Calculated properties

1. hexagonal YTa3O6 (P6_322, No. 182): r²SCAN magnetic moment 0.00 μB per atom
2. orthorhombic CdBe3Se4 (Pmn2_1, No. 31), carriers: holes: PBEsol, with HSE06's band energies μp along the axis of maximum hole mobility, from full matrix elements 200 cm² V⁻¹ s⁻¹, hole mobility weighted by the density-of-states effective mass to the power 3/2 56 cm² V⁻¹ s⁻¹, τm (holes) 39 fs, absolute value of the Seebeck coefficient S at p = 10¹⁸ cm⁻³ (p-type, same model) 390 uV/K, acoustic-phonon contribution to the hole resistivity, to the nearest 5% 5 %, m*_DOS,h (HSE06 bands) 0.60 m_0
3. hexagonal Sc6AlB10S2(10-17) surface (P-6m2, No. 187): r²SCAN γ_surf 1.74 J/m²
4. 3C-GeC: G0W0 with spin-orbit coupling computed bandgap energy 2.56 eV
5. orthorhombic BaCu2O4 (Pnma, No. 62): r2SCAN+U cell volume per atom 15.7 A^3/atom
6. InGeAsS (R3m): r2SCAN+rVV10 formation enthalpy -0.35 eV atom⁻¹
7. tetragonal ZnIn6Pb4 (I4/mmm, No. 139): r²SCAN magnetic moment 0.00 μB per atom
8. orthorhombic FeTe2: r²SCAN ρ_calc 8.13 g cm⁻³, E_coh 3.13 eV atom⁻¹; vs measured: density = 8.094 g/cm³ (300 K), cohesive energy = 3.02 eV per atom (atomization enthalpy at 298 K, from formation enthalpy)
9. GaSiAsSe (R3m): r2SCAN with the gap of HSE06, with independent particles maximum refractive index over all polarization directions at a wavelength of 1310 nm 2.95
10. orthorhombic Mg3HgPo4 (Pmn2_1, No. 31): r2SCAN+rVV10 bulk modulus B0 34 GPa
11. KAcS2 (I41/amd): r2SCAN+rVV10 magnetic moment 0.00 μB per atom
12. hexagonal CaLaGa4(10-12) surface (P6/mmm, No. 191): r2SCAN+rVV10 γ_surf 1.11 J/m²